Computed values

At the CCSD(T)//PBE0-D3(BJ) level, the gas-phase reaction SnCl3(NMe2) → SnHCl3 + MeN=CH2 (remark: not checked against measurements) shows a reaction enthalpy at 298 K of 99.1 kJ/mol. At the PBE0-D3(BJ) level, the gas-phase reaction ZrCl3(OtBu) → ZrCl3(OH) + Me2C=CH2 (remark: not checked against measurements) shows a reaction enthalpy at 298 K of 90.8 kJ/mol and a reaction entropy at 298 K and 1 bar of 179 J/(mol K). At the PW6B95-D3(BJ)//ωB97X-D3(BJ) level, the gas-phase abstraction NbF5 + CH3 → NbF4 + CH3F (remark: the same calculation in ωB97M-V missed its lab check on transition metals' reaction enthalpies) shows a reaction enthalpy at 298 K of 41.1 kJ/mol. According to PBE0-D3(BJ)//ωB97X-D3(BJ), the protonolysis reaction AlF₃(g) + HCl(g) → AlClF₂(g) + HF(g) has a reaction enthalpy at 298 K of 18.9 kJ/mol. According to optB88-vdW//PBE0-D3(BJ), the gas-phase reaction Al(Me-amd)Cl2 → Al(Me-amd)Cl + Cl (Me-amd: N,N'-dimethylacetamidinate) (remark: not checked against measurements) has a reaction enthalpy at 298 K of 496.5 kJ/mol. At the PBE0-D3(BJ) level, the gas-phase reaction HfCl3 → HfCl2 + Cl (remark: not checked against measurements) shows a reaction enthalpy at 298 K of 507.9 kJ/mol and a reaction entropy at 298 K and 1 bar of 123 J/(mol K). At the ωB97M-V//PBE0-D3(BJ) level, the gas-phase reaction BMe3 + H2O → BMe2(OH) + CH4 shows a reaction enthalpy at 298 K of -134.8 kJ/mol, a Gibbs energy of reaction at 298 K and 1 bar of -131 kJ/mol, a Gibbs energy of reaction at 500 K and 1 bar of -129 kJ/mol and a Gibbs energy of reaction at 700 K and 1 bar of -126 kJ/mol. According to PBE0-D3(BJ)//ωB97X-D3(BJ), the protonolysis reaction Al(CH₃)₂Cl(g) + N₂H₄(g) → Al(NH₂NH)(CH₃)Cl(g) + CH₄(g) has a reaction enthalpy at 298 K of -99.6 kJ/mol.